Compound & Symmetry & System & Theory & Remark & Result \\
\hline
pristine molybdenum (110) substrate & - & Ni atom (in C10H9Ni; bonded to 4 C, and to 4 Mo of the surface) of reacted NiCp2 (split into C10H9Ni (on Mo) and H (on Mo)), surface concentration Γ = 0.89 nm⁻² & r2SCAN on r2SCAN+rVV10 geometries & other products may be lower & Ni Bader charge (ground state) -0.02 e; Bader charge of Ni with the core hole (hole charge included) 0.13 e; Bader electron gain ΔN of the adsorbate in response to core ionization (overestimates the transferred charge) 0.85 \\
OsAl & Pm-3m & free-standing 0.48 nm diameter [100] nanowire, 4 atoms per repeat, as Al2Os2 & r2SCAN meta-GGA & this method missed its lab check on elements' work functions & WF 4.14 eV \\
hydroxyl-covered monoclinic HfO$_2$(-111) with OH densities of 2.3 nm⁻² (terminal) and 2.3 nm⁻² (bridging) & - & Cl atom (bonded to P, and to Hf of the surface; one of 2 alike) of intact adsorbed PCl3, surface concentration Γ = 0.76 nm⁻² & HSE06 ΔSCF on r2SCAN+rVV10 geometries & its lab check passed, but had no case like this; at best metastable, as a reacted form is lower & binding energy E$_b$ of the chlorine 2p3/2 level with respect to the vacuum level of the surface without adsorbates (calibrated to one measured line) 205.56 eV \\
Si(OH)$_3$-OSi(CH$_3$)$_3$ (cluster model of a silylated oxide or low-k film) undergoing Si-O bond cleavage by H$_3$PO$_4$ in water & - & with 3 extra explicit water molecules and 1 M etchant, via an associative route & ωB97M-V/C-PCM//B3LYP-D4 & this method missed its lab check & G$_{rel}$ of the 4th TS (H transfer, 25 °C, zero at separated reactants) 80.9 kJ/mol; ΔG(separated reactants → adduct Int4) at 25 °C 71.5 kJ/mol; Gibbs free energy of the product complex relative to the separated reactants at 25 °C 28.5 kJ/mol \\
bixbyite indium oxide & - & Zn$_{\mathrm{In}}$-Zn$_{\mathrm{In}}$, charge -1, spin 1/2, on the In site with 6 O at a mean 2.18 Å and the In site with 6 O at a mean 2.19 Å, about C1 symmetry, nucleus: Zn with 5 O at 2.05 to 2.16 Å, part of the defect, 2.58 Å from the atom with the most spin & DD-PBE0 on HSE06 geometries & this charge is never the stable one; the isotropic part lacks core polarization & ⁶⁷Zn isotropic hyperfine interaction A$_{iso}$ -14.4 MHz; b(⁶⁷Zn) (hyperfine convention A∥ = a + 2b) 1.29 MHz \\
SiH$_2$I$_2$* → SiHI$_2$* + H* on Co/Si-terminated CoSi(100) with 3.4 preadsorbed CH$_2$CHCH$_2$ per nm² & - & A = 1.17 nm² & rev-vdW-DF2 & this method missed its lab check on clean surfaces' barriers; the layer rearranges into a higher form than its reference, and a lower one may exist; the clean surface's value is doubtful & coverage-induced shift of the transition-state energy from its clean-surface value, both relative to the gas phase 0.41 eV \\
4H-silicon carbide & No. 186 & C$_{\mathrm{Si}}$-Mg$_{\mathrm{Si}}$, 4H polytype, charge +1, Cs symmetry, local vibrational mode: the 2nd highest of 4 & RPBE at r2SCAN's lattice & the ground state's spin is unsure; may lie within the host's longitudinal optical band & harmonic vibrational wavenumber 976 1/cm \\
a-InGaZnO (In:Ga:Zn = 5:1:6) & - & O atom (neighbours Zn at 1.91 Å (which has 4 O), Zn at 1.93 Å (4 O), In at 2.11 Å (4 O); 2.7 Å from the defect) at interstitial H (charge -1; as H on metal; nearest metals Zn at 1.7 Å, In at 1.9 Å, Zn at 2.2 Å, Zn at 3.3 Å and In at 3.5 Å) & HSE06 on r2SCAN geometries & such values missed their lab check; a learned potential made the glass; usually not the lowest form at this charge & nuclear quadrupole coupling constant C_Q of ¹⁷O 4.46 MHz; quadrupole asymmetry parameter η 0.39 \\
formation of neutral [Ce(C$_2$H$_5$O$_7$P$_2$)(H$_2$O)$_6$] and H⁺ from the [Ce(C$_2$H$_6$O$_7$P$_2$)(H$_2$O)$_6$]⁺ cation in water & - & ligand, in any protonation state: 1-hydroxyethane-1,1-diphosphonate & ωB97M-V/SMD//B3LYP-D4 with no outer waters and a literature proton hydration energy & this method missed its lab check; the method's mean absolute error on like measurements is 4.1 log units & acidity constant pK_a at 25 °C 2.4; standard Gibbs free energy of reaction at 25 °C 14.0 kJ/mol \\
a-InGaZnO (In:Ga:Zn = 10:1:1) & - & O atom (neighbours Ga at 1.91 Å (which has 5 O), In at 2.07 Å (5 O), In at 2.25 Å (6 O)), pristine structure from quench run 6, 1 eV line broadening, absolute energy scale set by the measured peak of ZnO & LAK with a full core hole on r2SCAN geometries & such values missed their lab check; a learned potential made the glass & onset energy of the oxygen K-edge NEXAFS spectrum at the 0.25 Mb level 531.46 eV; spectral centroid E$_c$ of the oxygen K-edge absorption in the range 528 to 548 eV 538.41 eV; O K-edge XANES peak energy (peak 1 of 2) 533.2 eV; E$_{peak}$ (O K-edge XAS, 2nd of 2 peaks) 537.3 eV \\
(111)-oriented Si with 100% of its top-layer atoms carrying one OH apiece & - & etch step (*Si)3Si(OH) + HBr(g) → (*Si)2SiBr(OH) + *SiH (HBr breaking the Si-Si back bond), in-plane cell area of 1.15 nm² & RPBE//r2SCAN+rVV10 & not checked against measurements & relative energy of the product (separated reactants = 0) 0.52 eV \\
rutile TiO2 with 2 Y for Ti and 1 W for Ti in 16 formula units & - & lowest arrangement found, stress-free, space group P1, the ideal rutile cell's axes a ≤ b & DFT-LDA & not checked against measurements; the rutile cell can't hold a distortion that may lower it & lattice parameter a 4.583 Å; b-axis lattice constant 4.613 Å; unit cell parameter c 3.007 Å; cell volume divided by the number of formula units 31.78 Å^3; maximum lattice angle deviation from 90° 0.8 ° \\
MFM capacitor at V = 0 (film: Pca21 ZrO$_2$ (001), both electrodes: W (110)) & - & 8 cation planes thick, bcc W strained to fit the film, abrupt single-domain model, polarization counted from cubic fluorite, with 1/2 O removed for each outermost cation at its top interface, polarized toward the top interface, planes counted from the interface that the polarization points away from & r2SCAN+rVV10 & not checked against measurements & cation ⟨q$_{Bader}$⟩ in cation layer 7 2.67 e; cation ⟨q$_{Bader}$⟩ in cation layer 8 2.11 e \\
polar orthorhombic (Pca21) ZrO2 with Al on 3.12% of the cation sites and H on 1.56% of the anion sites & - & stress-free, one quasi-random Zr31AlO63H cell & DFT-LDA & not checked against measurements & lattice parameter a 5.209 Å; b lattice parameter 5.003 Å; c lattice parameter 5.013 Å \\
cubic gallium arsenide & - & Si$_{\mathrm{Ga}}$-V$_{\mathrm{As}}$, charge +1, spin 1/2, about Cs symmetry, nucleus: As with 4 Ga at 2.45 to 2.46 Å, 6.18 Å from the atom with the most spin, mean of 2 alike & HSE06 hybrid DFT & this charge is never the stable one; the isotropic part lacks core polarization; in a test radical the isotropic part was over 25% off the all-electron value & ⁷⁵As A-tensor principal value closest to zero 21.2 MHz; intermediate-magnitude principal value of the ⁷⁵As hyperfine tensor 22.0 MHz; ⁷⁵As A-tensor principal value A$_3$ (ordered by increasing magnitude) 38.4 MHz \\
cubic scandium oxide & No. 206 & point defect Al$_{\mathrm{Sc}}$, scandium site having 6 oxygen neighbours, mean distance 2.12 Å, excess of spin-up over spin-down worth 0 μB at charge 0 and 1 μB at charge -1 & DD-r2SCAN + one-dimensional multiphonon theory with HSE06 coupling & from an extrapolated curve; such values missed their lab check badly, and real capture can be far faster & σ$_n$(T = 300 K) for direct multiphonon capture of an electron at a defect of charge 0 2e-17 cm² \\